With r2SCAN, we obtain for an O atom (bonded to 2 In, 1 Ga and 1 Zn; 2.89 Å from the defect) at interstitial H (charge -1; as H on metal; nearest metals Zn at 1.7 Å, In at 1.9 Å, In at 3.0 Å, In at 3.3 Å and Ga at 3.4 Å) in amorphous oxide with a metal composition of In:Ga:Zn = 3:1:1 (remark: not checked against measurements; a learned potential made the glass; usually not the lowest form at this charge; without the cell's charged background, about 0.2 eV higher per unit of positive charge; with the core hole its sign may differ) an initial-state ΔBE(O 1s) vs. the O mean in the defect-free film of 0.44 eV and a defect-induced initial-state shift in the O 1s binding energy of the same atom of 0.01 eV.

With r2SCAN, we obtain for an O atom (bonded to 1 In and 2 Ga; 3.21 Å from the defect) at interstitial H (charge -1; as H on metal; nearest metals Zn at 1.8 Å, In at 2.0 Å, Ga at 2.8 Å, Ga at 3.1 Å and In at 3.2 Å) in amorphous InGaZnO4 (remark: not checked against measurements; a learned potential made the glass; usually not the lowest form at this charge; without the cell's charged background, about 0.2 eV higher per unit of positive charge; with the core hole its sign may differ) an initial-state ΔBE(O 1s) vs. the O mean in the defect-free film of -0.39 eV and a defect-induced initial-state shift in the O 1s binding energy of the same atom of 0.16 eV.

Calculations on an O atom (bonded to 1 In and 3 Zn; 2.87 Å from the defect) at an O vacancy (charge +2; the missing O was bonded to 1 In and 3 Zn; nearest metals In at 2.1 Å, Zn at 2.3 Å, Zn at 2.7 Å, Zn at 3.1 Å and Zn at 3.2 Å) in amorphous In-Zn oxide (In:Zn = 1:3) with r2SCAN (remark: not checked against measurements; a learned potential made the glass; without the cell's charged background, about 0.2 eV higher per unit of positive charge; with the core hole its sign may differ) yield an initial-state ΔBE(O 1s) vs. the O mean in the defect-free film of 0.27 eV and a defect-induced initial-state shift in the O 1s binding energy of the same atom of 0.33 eV.

With r2SCAN, we obtain for an O atom (neighbours Zn at 1.91 Å (which has 4 O), Zn at 1.94 Å (4 O), Zn at 1.97 Å (4 O), Zn at 2.01 Å (4 O)) in amorphous indium zinc oxide with an atomic In:Zn ratio of 1:2 (pristine structure from quench run 2) (remark: not checked against measurements; a learned potential made the glass) an initial-state ΔBE(O 1s) vs. the O mean in the defect-free film of 0.12 eV.

Calculations on an O atom (bonded to 4 In; 3.75 Å from the defect) at an O vacancy (charge 0; the missing O was bonded to 3 In and 1 Ga; nearest metals Ga at 1.5 Å, In at 1.8 Å, In at 2.4 Å, In at 3.3 Å and Ga at 3.3 Å) in amorphous indium gallium oxide with an atomic In:Ga ratio of 3:1 with r2SCAN (remark: not checked against measurements; a learned potential made the glass; with the core hole its sign may differ) yield an initial-state ΔBE(O 1s) vs. the O mean in the defect-free film of -0.24 eV and a defect-induced initial-state shift in the O 1s binding energy of the same atom of 0.07 eV.

Calculations on an O atom (bonded to 1 Ga and 2 Zn; 1.70 Å from the defect) at interstitial H (charge +1; as a hydroxyl; nearest metals Ga at 2.4 Å, Zn at 2.5 Å, Zn at 2.5 Å, Zn at 2.6 Å and Zn at 2.8 Å) in amorphous gallium zinc oxide with an atomic Ga:Zn ratio of 1:2 with r2SCAN (remark: not checked against measurements; a learned potential made the glass; includes a lasting rearrangement of the glass; without the cell's charged background, about 0.2 eV higher per unit of positive charge; with the core hole its sign may differ) yield an initial-state ΔBE(O 1s) vs. the O mean in the defect-free film of 0.30 eV and a defect-induced initial-state shift in the O 1s binding energy of the same atom of 0.56 eV.

With r2SCAN, we obtain for an O atom (bonded to 2 Ga and 1 Zn; 2.93 Å from the defect) at an O vacancy holding two H (charge +2; as one H on metal and a hydroxyl; the missing O was bonded to 3 Ga; nearest metals Ga at 1.6 Å, Ga at 2.0 Å, Ga at 2.3 Å, Zn at 3.1 Å and Ga at 3.2 Å) in amorphous gallium zinc oxide with an atomic Ga:Zn ratio of 2:1 (remark: not checked against measurements; a learned potential made the glass; without the cell's charged background, about 0.2 eV higher per unit of positive charge; with the core hole its sign may differ) an initial-state ΔBE(O 1s) vs. the O mean in the defect-free film of 0.20 eV and a defect-induced initial-state shift in the O 1s binding energy of the same atom of 0.20 eV.